{"compound": "thermal ALD of ScSi on Sc/Si-terminated ScSi(010) (axes c < a < b) from Sc(N(CH3)2)3, then Si3H8", "system": "doses: 10 Pa for 2 s then 100 Pa for 10 s, with 5 s purges", "method": "a mean-field microkinetic model on r2SCAN+rVV10//rev-vdW-DF2 (worse than guessing on published processes)", "remark": "this model missed its lab check; the model has no silicide that is richer in Si; growth from the precursor alone may be false; the model has no sink for the precursor's carbon, so any that stays limits growth; saturation is unsure, as dense layers rebuild the surface; no growth of ScSi, with solid SiC favoured; that may be false, as this functional puts deposition too far uphill", "net Sc deposition per ALD cycle at 100 °C [atoms/nm²]": 0.00, "net Sc deposition per ALD cycle at 200 °C [atoms/nm²]": 0.00, "net Sc deposition per ALD cycle at 400 °C [atoms/nm²]": 0.013}
{"compound": "diamond-cubic germanium", "system": "S_Ge-V_Ge pair, at the measured lattice, charge -1, spin 1/2, about Cs symmetry, nucleus: Ge with 4 Ge at 2.45 to 2.46 Å, 4.28 Å from the atom with the most spin, mean of 2 alike", "method": "PBEsol on HSE06 geometries", "remark": "probably depends on the cell's size; sensitive to the k-mesh; the isotropic part lacks core polarization", "⁷³Ge Fermi contact hyperfine interaction [MHz]": -4.42, "b(⁷³Ge) (hyperfine tensor with A∥ = a + 2b) [MHz]": -1.18}